Calculations on a nearest-neighbor B(C)–N(C) pair in 4H-SiC (space group P63mc) (4H stacking, Q = 0 e, at C positions with 4-fold (1.89 Å) and 4-fold (1.88–1.90 Å) Si coordination) with DFT (r2SCAN) (remark: such values missed their lab check) yield an initial-state C 1s binding-energy shift from the perfect crystal (mean over 2 atoms 3.4 Å from the defect's centre) of 0.19 eV, an initial-state C 1s binding-energy shift from the perfect crystal (one atom 3.8 Å from the defect's centre) of 0.17 eV, an initial-state C 1s binding-energy shift from the perfect crystal (mean over 2 atoms 4.0 Å from the defect's centre) of 0.18 eV and an initial-state C 1s binding-energy shift from the perfect crystal (mean over 2 atoms 4.4 Å from the defect's centre) of 0.18 eV.